Calculated properties

Formula; Symmetry; System; Theory; Remark; Result
gas-phase dissociation AlMe2(NSi2H6) → AlMe2 + NSi2H6; -; -; CCSD(T)//ωB97X-D3(BJ); not checked against measurements; dissociation energy at 0 K 5.06 eV
removal of one oxygen atom from an isolated CoOF molecule to leave CoF; -; -; r2SCAN-D4//ωB97X-D3(BJ); "not checked against measurements; a ground state's spin is unsure"; dissociation energy at 0 K 5.01 eV
underdense amorphous InGaZnO₄ of density 5.53 g/cm³; -; "Ga atom (bonded to 5 O; 3.85 Å from the defect) at interstitial H (charge +1; as a hydroxyl; nearest metals Ga at 2.4 Å, In at 2.7 Å, Ga at 2.8 Å, Zn at 2.9 Å and In at 3.5 Å)"; LAK on r2SCAN geometries; "such values missed their lab check; a learned potential made the glass"; ⁷¹Ga NMR quadrupolar coupling parameter C_Q 8.9 MHz
non-crystalline Ni₅₅W₄₅; -; NM calculation; PBEsol on rescaled r2SCAN cells; "not checked against measurements; a learned potential made the glass"; ρ 14.89 g/cc
Si(100)-(2×1), with one F on each dimer atom; -; "etch step (*Si)2GeF2 + HF(g) → (*Si)GeF3 + *SiH (HF breaking the Ge-Si back bond; once the site has reacted with 1 F2; Ge in place of the reacting Si atom), 1.18 nm² cell"; RPBE//r2SCAN+rVV10; not checked against measurements; "pre-reaction adsorption energy, negative for a bound state 0.08 eV; energy of reaction, separated reactants to product 0.18 eV"
gas-phase dissociation TaO(OMe)3 → TaO(OMe)2 + OCH3; -; -; PBE0-D3(BJ)//ωB97X-D3(BJ); not checked against measurements; dissociation energy at 0 K 4.79 eV
aqueous conversion of [RuOF5]⁻ (octahedral, singlet) to [RuOF5]⁻ (octahedral, triplet); -; -; ωB97M-V/SMD//B3LYP-D4 with 12 explicit outer waters and a learned potential's vibrations; "not checked against measurements; unsure by about 10 kJ/mol; a closed shell was kept, though an open one is lower"; ΔG° at 25 °C 31.0 kJ mol⁻¹
zinc-blende Si₀.₅Ge₀.₅; F-43m; Ta hopping between interstitial positions, an ordered alloy, path: the lowest for long-range travel, charge 0; r2SCAN; "a change of spin could lower the barrier; a doubtful electronic state; it may have changed its form; not checked against measurements"; diffusion barrier with -2% equibiaxial strain applied in the (001) plane (most favourable orientation) 2.313 eV
N diffusing along the (10-11)[1-210] STGB of hcp Ru; -; -; r2SCAN; this method missed its lab check; ΔE for moving the solute from its most stable bulk Ru site to the segregation site (negative = downhill) -0.69 eV
pristine Al(111) surface; -; reaction Mo(CO)6 → Mo(CO)5* + CO* (dissociative adsorption), A = 1.10 nm² per surface cell; transition-state theory on rev-vdW-DF2//r2SCAN+rVV10; r2SCAN+rVV10 missed its lab check on barriers; "log rate (base 10, s⁻¹ per free site) with the gas at 1 Torr as the initial state, at 100 °C -4.7; log rate (base 10, s⁻¹ per free site) with the gas at 1 Torr as the initial state, at 200 °C -3.6; log rate (base 10, s⁻¹ per free site) with the gas at 1 Torr as the initial state, at 300 °C -2.9; log rate (base 10, s⁻¹ per free site) with the gas at 1 Torr as the initial state, at 400 °C -2.3; log10(k/s⁻¹) from the adsorbed state at 100 °C 3.3; log10(k/s⁻¹) from the adsorbed state at 200 °C 5.1"
an interstitial O2 molecule in amorphous Ga2O3; -; at a site beside a void where it rests at charge 0 as a triplet O2 molecule, with O bonded to no metal, and O bonded to no metal; r2SCAN; "a learned potential made the glass; not checked against measurements, and a related check on crystals missed; one site in one model"; "E_c − ε(0/2-) 0.81 eV; E_c − ε(0/-) 0.86 eV; E_c − ε(-/2-) 0.76 eV"
CH₂C(CH₂)NH₂ on δ-Ni₂Si(100), Ni-terminated, in the b < a < c axis setting; -; -; rev-vdW-DF2; -; "net QTAIM charge on the adsorbate -0.17 e; adsorption-induced work function shift Δφ for a surface area of 1.05 nm² per adsorbate -1.05 eV; top harmonic vibrational frequency of the adsorbed species 3439 cm^-1"
adsorbate-free W(110); -; "W atom (in C5O5W; bonded to 5 C, and to 3 W of the surface) of the adsorbed product of the step W(CO)6 → W(CO)5* + CO*, θ = 0.88 nm⁻²"; r2SCAN ΔSCF on r2SCAN+rVV10 geometries; "its lab check passed, but had no case like this; the product may have lower forms; less sure for a transition metal in a compound"; "W 4f7/2 core-level binding energy (CLBE, Fermi-level reference, aligned to one measured peak) 31.02 eV; W 4f7/2 binding energy shift relative to the substrate peak -0.37 eV; initial-state component of the W 4f7/2 binding energy shift with respect to the substrate line -0.59 eV; W 4f7/2 core-level shift from the substrate line (final-state part only) 0.22 eV"
amorphous Al2O3 with 7.2 OH per nm²; -; reaction O-H* + SiH4 → O-SiH3* + H2, 1.11 nm² cell; rev-vdW-DF2//r2SCAN+rVV10; "not checked against measurements; one patch of a glass that a learned potential made; other bonds change too; the slab has a lower form"; "energy of the adsorbed products relative to the separated reactants -0.64 eV; reaction energy from the separated reactants to the separated products -0.54 eV; energy of desorption of the volatile product 0.10 eV"
Ge dangling bond (backed by two Si and one Ge) with added H near the interface of SiO2 on relaxed Si0.5Ge0.5(001); -; within Si₀.₅Ge₀.₅, 0.9 Å from interface no. 1; r2SCAN; "one site in one model; a lower structure may be missing; the same calculation in HSE06 missed its lab check"; passivation energy ΔE_pass w.r.t. molecular H₂ at E_F − E_VBM = E_g/2 in Si₀.₅Ge₀.₅ (< 0 if exothermic) -0.76 eV
hydroxylated monoclinic HfO2(-111), with 2.3 terminal OH and 2.3 bridging OH per nm²; -; "C atom (in C8H8O2Ru; bonded to H, 2 C and Ru; one of 4 alike) of the adsorbed product of the step Ru(chd)(CO)3 → Ru(chd)(CO)2* + CO (chd = 1,3-cyclohexadiene), coverage 0.76 per nm²"; r2SCAN on r2SCAN+rVV10 geometries; the product may have lower forms; "ground-state partial charge on C from Bader analysis -0.11 e; Bader charge of C with the core hole (hole charge included) -1.09 e; number of electrons gained by the adsorbate on core-hole formation from Bader analysis, which overestimates the charge transfer 0.15; max–min spread in initial-state C 1s chemical shifts among like atoms 0.53 eV"
gaseous La(OMe); -; name: methoxolanthanum; ωB97X-D3(BJ); -; "zero-point energy correction 1.115 eV; min. harmonic vib. freq. 130 cm^-1; harmonic wavenumber of the highest-frequency mode 3104 cm^-1"
elementary step MoOBr* → MoO* + Br* on β-Mo₂N(001) (Mo/N termination); -; -; rev-vdW-DF2; this method puts whole depositions too far uphill; energy change of the surface reaction, each species adsorbed on its own 0.67 eV
t-Hf₀.₅Zr₀.₅O₂ (112) slab in vacuum (P42/nmc, 8 cation layers); -; indices in the a, b, c = 3.6, 3.6, 5.2 Å setting, Hf/Zr alternating plane by plane, adsorbate-free; r2SCAN+rVV10; "not checked against measurements; the film left that phase as it relaxed, and what it became depends on the search"; "surface excess stress per side of the slab, parallel to the 5.06 Å cell axis (negative if compressive) -2.87 N/m; excess stress per surface transverse to the 5.06 Å cell edge (positive values tensile) -0.37 N/m; abs. excess shear stress (per face, along the 5.06 Å cell axis) 0.03 N/m"
rutile TiO2 with 1 Mg for Ti and 1 O vacancy in 8 formula units; -; lowest arrangement found, (001) film at +2% biaxial strain, space group Cm, the ideal rutile cell's axes a ≤ b; PBEsol on r2SCAN+rVV10 geometries; this method missed its lab check; "electronic contribution to the permittivity along a 5.81; ε_∞ along b 5.81; ε_∞ along c 6.77"
gas-phase reaction Hf(CH3O)3Cp + Si(NH2)4 → Hf(NHSi(NH2)3)(CH3O)3 + CpH; -; "second reactant: a molecular model of an amino group; surface modeled: silicon nitride"; transition-state theory with Eckart tunneling on ωB97M-V//ωB97X-D3(BJ); "not checked against measurements; another of the model's groups binds in the highest saddle, which may lie too low"; "log10 of the bimolecular rate constant in cm³/(molecule·s) at 100 °C (high-pressure limit) -24.0; log10 of the bimolecular rate constant in cm³/(molecule·s) at 200 °C (high-pressure limit) -22.4; log10 of the bimolecular rate constant in cm³/(molecule·s) at 300 °C (high-pressure limit) -21.3; log10 of the bimolecular rate constant in cm³/(molecule·s) at 400 °C (high-pressure limit) -20.5"
alpha-quartz silicon dioxide; P3₂21; vanadium on the Si site, net spin moment: 0 μB for charge +1, 1 μB for charge 0; DD-r2SCAN; such values missed their lab check; "reorganization energy in charge state +1, from the optimized geometry of charge state 0 1.36 eV; Huang–Rhys factor S for relaxation in charge state +1 from the geometry of charge state 0 23; effective harmonic phonon energy of the q = +1 potential energy curve in the +1/0 configuration coordinate diagram 49 meV; reorganization energy in charge state 0, from the optimized geometry of charge state +1 1.40 eV; Huang–Rhys factor S for relaxation in charge state 0 from the geometry of charge state +1 24; effective harmonic phonon energy of the q = 0 potential energy curve in the +1/0 configuration coordinate diagram 50 meV"
clean Si(001)-2×1 covered by a two-atomic-layer Ge overlayer; -; neutral As atom on Si's site, A = 2.36 nm² per surface cell; rev-vdW-DF2//r2SCAN+rVV10; "r2SCAN+rVV10 missed its lab check; the reference has a trapped carrier, so it depends on that one's depth"; "energy change on moving the atom from the ninth to the third layer, between dimer rows -0.23 eV; E_seg, 9th → 3rd layer, under a dimer row (negative if favorable) -0.46 eV; E_seg(9→4), inter-row site, negative = favourable -0.18 eV; segregation energy from the ninth to the fourth atomic layer (under a dimer row), negative if favourable -0.32 eV; segregation energy from layer 9 to layer 6, negative if favorable -0.14 eV"
SiF₄ on the fully Si–H terminated 4H-SiC(0001) surface; -; molecularly adsorbed at 1.02 per nm²; r2SCAN+rVV10; not checked against measurements; ΔE_ads (negative means binding) -0.18 eV
wurtzite CoO(0001) with 5.7 bridging OH per nm² (a model of cobalt's native oxide); -; "reaction C6H6N* + H2 → aniline + H* at a full inhibitor layer of aniline (bound by aniline + OH* → C6H6N* + H2O; 3.6 per nm²), 1.40 nm² cell"; r2SCAN+rVV10; "the reference surface relaxed to a lower form; the surface rearranged as it relaxed"; d_H-Co (new bond, product state) 1.78 angstrom
amorphous SiBCN with 8 at.% H (Si₂₈B₂₄N₅₄C₈H₁₀ model); -; reaction Si-N + HF → Si-F + H-N of one molecule with one Si-N bond, one bond picked for low TS energy, r = 1.86 Å, attacked Si coordination: 3 N + 1 C, leaving N coordination: 3 Si (107°, 119° to the bond); r2SCAN+rVV10; "this method missed its lab check on reaction energies; the glass is a bond-switching model; this glass's gap and easiest reactions may be those of defects; the attacked bond doesn't fully break"; E(product) − E(empty glass) − E(free molecule) -2.22 eV
gaseous GaMe2(NH3); -; name: amminedimethylgallium; ωB97X-D3(BJ); -; "stockholder (Hirshfeld) charge on Ga 0.18 e; Hirshfeld charge on each CH3 ligand -0.22 e; Hirshfeld fragment charge of the coordinated ammonia molecule 0.26 e; unpaired spin population on gallium from Hirshfeld analysis 0.75; Hirshfeld spin density on each methyl ligand 0.1; Hirshfeld spin population on the NH3 ligand 0.05"
Pca2₁ Hf₀.₅Zr₀.₅O₂ with 6.25% Ti on the cation sites; -; (001) thin film under -3% epitaxial strain, equal biaxial, one Hf₁₅Zr₁₅Ti₂O₆₄ SQS supercell, single-domain, Cartesian 1 along the longest lattice vector of the polar cell, 3 along +P with fluorite as the zero of polarization; r2SCAN+rVV10; -; clamped-ion elastic stiffness constant c33 457 GPa
ZrO₂ in the tetragonal P42/nmc phase; -; epitaxially strained to the (111) plane of the polar phase at +1% biaxial strain, in its own lowest-energy orientation; PBEsol; not checked against measurements; "shortest axis of the pseudocubic unit cell 5.084 angstrom; middle pseudocubic lattice parameter 5.085 angstrom; longest pseudocubic lattice constant 5.209 angstrom"
the Σ7 (21-30)[0001] symmetric tilt grain boundary in hcp Re; -; -; PBEsol; the same calculation in r2SCAN missed its lab check; specific grain boundary energy 1.695 J/m²
Ru adatom on bare GaN(10-10); -; -; HSE06+D3(BJ)//r2SCAN+rVV10; the same calculation in r2SCAN+rVV10 missed its lab check on metal adatoms; E_b of the adatom relative to the free atom (negative = bound) -2.758 eV
molybdenite (molybdenum(IV) sulfide); P6₃/mmc; H–H complex (Hᵢ–Hᵢ), 2H polytype, at the measured lattice, charge 0, Ci symmetry, local vibrational mode: the 2nd highest of 4, mainly a rattling of the whole H2 molecule; HSE06; -; vibrational frequency in the harmonic approximation 710 cm^-1